Computed values

| Formula | Functional | Result |
|---|---|---|
| O_ads on Os/Pd(111) capped with one monolayer of W (strain = +4%) | PET-MAD (a learned potential) | O adsorption energy at 1/4 ML -5.77 eV; O adsorption energy from 1/4 to 1/2 ML -5.63 eV; O adsorption energy from 1/2 to 1 ML -5.24 eV; upright O vibration at 1/4 ML 524 cm⁻¹ |
| chemisorbed oxygen on Au(111) with +2% lattice strain | the mean of r²SCAN and BEEF-vdW | O adsorption energy at 1/4 ML -0.222 eV; change in work function at 1/4 ML 0.65 eV; upright O vibration at 1/4 ML 341 cm⁻¹; energy of swapping the top two layers under oxygen 0.00 eV/atom |
| O on Ni(111) | r²SCAN (VASP, four layers) | O adsorption energy at 1/4 ML -2.59 eV; O adsorption energy from 1/4 to 1/2 ML -1.60 eV; O adsorption energy from 1/2 to 1 ML 0.0254 eV; upright O vibration at 1/4 ML 527 cm⁻¹ |
| O* on the Rh(111)-supported Ru monolayer with +0.7% applied strain | BEEF-vdW (VASP) | O adsorption energy at 1/4 ML -2.78 eV; change in work function at 1/4 ML 0.24 eV; upright O vibration at 1/4 ML 470 cm⁻¹ |
| chemisorbed O on 1 ML Tc/Mo(110) | the mean of r²SCAN and BEEF-vdW | O adsorption energy at 1/4 ML -3.72 eV; O adsorption energy from 1/4 to 1/2 ML -3.05 eV; O adsorption energy from 1/2 to 1 ML -2.79 eV; change in work function at 1/4 ML 0.41 eV; upright O vibration at 1/4 ML 479 cm⁻¹; energy of swapping the top two layers under oxygen -0.070 eV/atom |
| O-covered Re monolayer on Re/V(110) | PET-MAD (a learned potential) | O adsorption energy at 1/4 ML -4.17 eV; O adsorption energy from 1/4 to 1/2 ML -4.09 eV; O adsorption energy from 1/2 to 1 ML -3.41 eV; upright O vibration at 1/4 ML 550 cm⁻¹ |
| chemisorbed oxygen on Be(0001) with -5% lattice strain | PET-MAD (a learned potential) | O adsorption energy at 1/4 ML -4.19 eV; O adsorption energy from 1/4 to 1/2 ML -3.51 eV; O adsorption energy from 1/2 to 1 ML -0.527 eV; upright O vibration at 1/4 ML 554 cm⁻¹ |
| chemisorbed oxygen on Al(111) with +6% lattice strain | RPA (VASP) | O adsorption energy at 1/4 ML -4.38 eV |
| oxygen on two atomic layers of platinum supported on the (111) face of iridium (strain +4%) | r²SCAN (VASP, free layers: 2, k points: 12, layers: 4, spin orbit: False) | O adsorption energy at 1/4 ML -1.19 eV; O adsorption energy from 1/4 to 1/2 ML -0.75 eV; change in work function at 1/4 ML 0.13 eV; upright O vibration at 1/4 ML 442 cm⁻¹ |
| chemisorbed oxygen on W(110) with +2% lattice strain | HSE06 (VASP) | O adsorption energy at 1/4 ML -4.21 eV; O adsorption energy from 1/4 to 1/2 ML -4.15 eV; change in work function at 1/4 ML -0.02 eV |
| O on Th(111) | r²SCAN (VASP, free layers: 2, k points: 12, layers: 4, spin orbit: False) | O adsorption energy at 1/4 ML -5.58 eV; O adsorption energy from 1/4 to 1/2 ML -5.53 eV; O adsorption energy from 1/2 to 1 ML -5.54 eV; change in work function at 1/4 ML -0.04 eV; upright O vibration at 1/4 ML 363 cm⁻¹ |
| atomic oxygen on a Pt monolayer on Cu/Pt(111) at a strain of -3% | PET-MAD (a learned potential) | O adsorption energy at 1/4 ML -1.56 eV; O adsorption energy from 1/4 to 1/2 ML -0.738 eV; O adsorption energy from 1/2 to 1 ML 0.397 eV; upright O vibration at 1/4 ML 479 cm⁻¹ |
| chemisorbed oxygen on Ru(0001) with +7% lattice strain | BEEF-vdW (Quantum ESPRESSO, free layers: 2, k points: 12, layers: 4) | O adsorption energy at 1/4 ML -3.02 eV; upright O vibration at 1/4 ML 398 cm⁻¹ |
| O* on the Ir(111)-supported Ti monolayer with +8% applied strain | PET-MAD (a learned potential) | O adsorption energy at 1/4 ML -7.23 eV; O adsorption energy from 1/4 to 1/2 ML -7.02 eV; O adsorption energy from 1/2 to 1 ML -6.44 eV; upright O vibration at 1/4 ML 478 cm⁻¹ |
| O_ads on Os/Ru(0001) capped with one monolayer of V (strain = -3%) | PET-MAD (a learned potential) | O adsorption energy at 1/4 ML -6.44 eV; O adsorption energy from 1/4 to 1/2 ML -5.97 eV; O adsorption energy from 1/2 to 1 ML -4.92 eV; upright O vibration at 1/4 ML 547 cm⁻¹ |
| oxygen on a monolayer of Mo on Rh on Os(0001) | the mean of r²SCAN and BEEF-vdW | O adsorption energy at 1/4 ML -4.16 eV; O adsorption energy from 1/4 to 1/2 ML -4.06 eV; O adsorption energy from 1/2 to 1 ML -3.64 eV; change in work function at 1/4 ML -0.09 eV; upright O vibration at 1/4 ML 514 cm⁻¹; energy of swapping the top two layers under oxygen 0.64 eV/atom |